Calculated properties

amorphous In-Zn oxide (In:Zn = 2:1), In atom (neighbours O at 2.13, 2.17, 2.17 and 2.18 Å; nearest metal Zn at 3.10 Å; 2.05 Å from the defect) with the most spin in its sphere at an O vacancy holding one H (charge 0; as H on metal; the missing O was bonded to 2 In and 1 Zn; nearest metals In at 2.1 Å, In at 2.2 Å, Zn at 2.8 Å, In at 3.5 Å and Zn at 3.7 Å) by HSE06 on r2SCAN geometries (remark: a learned potential made the glass; it may ionize in a larger cell; this form is never the stable one in HSE06) → net s spin on the atom (in its PAW sphere) 0.182 electrons, net p spin on the atom (in its PAW sphere) 0.088 electrons, net d spin on the atom (in its PAW sphere) 0.004 electrons
In-Ga-O in the amorphous phase (In:Ga at. ratio 2:1), O atom (neighbours Ga at 1.83 Å (which has 3 O), Ga at 1.95 Å (5 O), In at 2.23 Å (6 O); 2.86 Å from the defect) at an O vacancy (charge +1; the missing O was bonded to 2 In and 1 Ga; nearest metals Ga at 1.8 Å, In at 2.1 Å, In at 2.3 Å, In at 3.2 Å and Ga at 3.3 Å) by HSE06 on r2SCAN geometries (remark: a learned potential made the glass; the structure isn't a minimum in HSE06; it may ionize in a larger cell; this form is never the stable one in HSE06) → net s spin on the atom (in its PAW sphere) 0.008 electrons, net p spin on the atom (in its PAW sphere) 0.051 electrons
In-Ga-Zn oxide (amorphous, 1:1:2 metal atomic ratio), Ga atom (neighbours O at 1.81, 1.82 and 1.86 Å; nearest metal Ga at 2.85 Å; 1.35 Å from the defect) at an O vacancy with one H 3.4 Å away (charge 0; as H on metal; the missing O was bonded to 2 Ga and 1 Zn; the metals nearest to the vacant site are Ga at 1.3 Å, Ga at 2.0 Å, Zn at 2.6 Å, Zn at 3.1 Å and Zn at 3.4 Å) by LAK on r2SCAN geometries (remark: a learned potential made the glass; this form is never the stable one in HSE06) → net s spin on the atom (in its PAW sphere) 0.019 electrons, net p spin on the atom (in its PAW sphere) 0.052 electrons, net d spin on the atom (in its PAW sphere) 0.017 electrons
low-density a-InGaZnO4 model with ρ = 5.24 g·cm⁻³, H atom (neighbours Zn at 1.68 Å (which has 3 O), Ga at 1.69 Å (4 O); nearest O at 2.33 and 2.41 Å) at an O vacancy with one H 2.5 Å away (charge 0; as H on metal; the missing O was bonded to 1 In, 1 Ga and 1 Zn; the metals nearest to the vacant site are In at 2.0 Å, Zn at 2.2 Å, In at 2.6 Å, Ga at 3.1 Å and Zn at 3.1 Å) by HSE06 on r2SCAN geometries (remark: a learned potential made the glass; this form is never the stable one in HSE06) → net s spin on the atom (in its PAW sphere) 0.008 electrons
amorphous In-Zn oxide (In:Zn = 1:5), H atom (neighbours In at 1.81 Å (which has 4 O), In at 1.92 Å (5 O); nearest O at 2.75 and 2.85 Å) at an O vacancy holding one H (charge 0; as H on metal; the missing O was bonded to 3 In; nearest metals In at 2.1 Å, In at 2.2 Å, In at 2.8 Å, In at 3.5 Å and Zn at 3.6 Å) by LAK on r2SCAN geometries (remark: a learned potential made the glass; it may ionize in a larger cell; this form is never the stable one in HSE06) → net s spin on the atom (in its PAW sphere) 0.012 electrons
In-Ga-O in the amorphous phase (In:Ga at. ratio 1:2), O atom (neighbours Ga at 1.91 Å (which has 4 O), Ga at 1.96 Å (5 O), In at 2.15 Å (4 O); 5.92 Å from the defect) at an O vacancy holding one H (charge 0; as H on metal; the missing O was bonded to 3 Ga; nearest metals Ga at 1.6 Å, Ga at 2.2 Å, Ga at 2.6 Å, Ga at 2.8 Å and Ga at 3.1 Å) by LAK on r2SCAN geometries (remark: a learned potential made the glass; this form is never the stable one in HSE06) → net s spin on the atom (in its PAW sphere) 0.006 electrons, net p spin on the atom (in its PAW sphere) 0.071 electrons
In-Ga-Zn oxide (amorphous, 1:4:1 metal atomic ratio), In atom (neighbours O at 2.03, 2.09, 2.14, 2.24 and 2.46 Å; nearest metal Ga at 3.19 Å; 2.17 Å from the defect) at an O vacancy with one H 2.3 Å away (charge 0; as H on metal; the missing O was bonded to 1 In and 2 Ga; the metals nearest to the vacant site are Ga at 1.7 Å, Ga at 2.0 Å, In at 2.2 Å, Zn at 3.1 Å and Ga at 3.2 Å) by LAK on r2SCAN geometries (remark: a learned potential made the glass; this form is never the stable one in HSE06) → net s spin on the atom (in its PAW sphere) 0.005 electrons, net p spin on the atom (in its PAW sphere) 0.003 electrons, net d spin on the atom (in its PAW sphere) 0.003 electrons
Ga-Zn-O in the amorphous phase (Ga:Zn at. ratio 2:1), Zn atom (neighbours O at 1.97, 1.97, 2.10 and 2.10 Å; nearest metal Ga at 2.84 Å; 3.76 Å from the defect) at an O vacancy holding one H (charge 0; as H on metal; the missing O was bonded to 2 Ga and 1 Zn; nearest metals Zn at 1.7 Å, Ga at 1.8 Å, Ga at 2.2 Å, Zn at 3.8 Å and Zn at 3.8 Å) by r2SCAN (remark: a learned potential made the glass; the structure isn't a minimum in HSE06; it may ionize in a larger cell; this form is never the stable one in HSE06) → net s spin on the atom (in its PAW sphere) 0.006 electrons, net p spin on the atom (in its PAW sphere) 0.001 electrons, net d spin on the atom (in its PAW sphere) 0.003 electrons
In-Zn-O in the amorphous phase (In:Zn at. ratio 5:1), In atom (neighbours O at 2.03, 2.08, 2.10, 2.13 and 2.23 Å; nearest metal In at 3.26 Å; 2.76 Å from the defect) at interstitial H (charge 0; as H on metal; nearest metals Zn at 1.8 Å, In at 2.2 Å, In at 2.8 Å, In at 3.0 Å and Zn at 3.1 Å) by LAK on r2SCAN geometries (remark: a learned potential made the glass; the structure isn't a minimum in HSE06; this form is never the stable one in HSE06) → net s spin on the atom (in its PAW sphere) -0.002 electrons, net p spin on the atom (in its PAW sphere) -0.002 electrons, net d spin on the atom (in its PAW sphere) 0.001 electrons
In-Ga-Zn oxide (amorphous, 4:2:3 metal atomic ratio), H atom (neighbours Ga at 1.59 Å (which has 3 O); nearest O at 2.50 and 2.60 Å) at an O vacancy with one H 3.5 Å away (charge 0; as H on metal; the missing O was bonded to 1 In, 1 Ga and 2 Zn; the metals nearest to the vacant site are In at 1.7 Å, In at 2.2 Å, In at 2.3 Å, Zn at 2.9 Å and Ga at 3.4 Å) by r2SCAN (remark: a learned potential made the glass; this form is never the stable one in HSE06) → net s spin on the atom (in its PAW sphere) 0.002 electrons
In-Ga-O in the amorphous phase (In:Ga at. ratio 1:5), Ga atom (neighbours O at 1.85, 1.87, 1.88 and 1.88 Å; nearest metal Ga at 2.98 Å; 5.17 Å from the defect) at an O vacancy with one H 2.8 Å away (charge 0; as H on metal; the missing O was bonded to 1 In and 2 Ga; the metals nearest to the vacant site are Ga at 2.1 Å, In at 2.2 Å, Ga at 2.6 Å, In at 2.8 Å and Ga at 3.2 Å) by r2SCAN (remark: a learned potential made the glass; this form is never the stable one in HSE06) → net s spin on the atom (in its PAW sphere) 0.003 electrons, net p spin on the atom (in its PAW sphere) 0.002 electrons, net d spin on the atom (in its PAW sphere) 0.001 electrons
non-crystalline Ga2O3, Ga atom (neighbours O at 1.81, 1.92, 1.97 and 2.05 Å; H at 1.70 Å; nearest metal Ga at 3.01 Å; 1.7 Å from the defect) at an O vacancy holding one H (charge 0; as H on metal; the missing O was bonded to 3 Ga; nearest metals Ga at 1.9 Å, Ga at 2.2 Å, Ga at 2.3 Å, Ga at 3.0 Å and Ga at 3.5 Å) by HSE06 on r2SCAN geometries (remark: a learned potential made the glass; this form is never the stable one in HSE06) → net s spin on the atom (in its PAW sphere) 0.010 electrons, net p spin on the atom (in its PAW sphere) 0.011 electrons, net d spin on the atom (in its PAW sphere) 0.003 electrons